Computed values

| crystal | system | functional | remark | ¹⁷O NMR quadrupolar coupling parameter C_Q [MHz] | quadrupolar asymmetry |
|---|---|---|---|---|---|
| a-InGaZnO₄ (low density, 4.75 g/cc) | O atom (neighbours Ga at 1.83 Å (which has 4 O), Ga at 1.93 Å (5 O), Ga at 1.99 Å (5 O); 2.71 Å from the defect) at an O vacancy (charge +2; the missing O was bonded to 1 In and 2 Ga; nearest metals In at 2.0 Å, Ga at 2.7 Å, Ga at 3.0 Å, Ga at 3.2 Å and Ga at 3.7 Å) | LAK on r2SCAN geometries | such values missed their lab check; a learned potential made the glass; includes a lasting rearrangement of the glass | 3.44 | 0.66 |